{"formula": "ordered Mg0.75Zn0.25O", "sg": "Cmmm", "xc": "r2SCAN+rVV10", "atomic volume [Å³ per atom]": 9.3}
{"formula": "SbAlP2", "sg": "R3m", "xc": "PBEsol", "remark": "doubtful", "electronic density of states near the Fermi level (within about 0.2 eV) [states/eV per atom]": 0.103}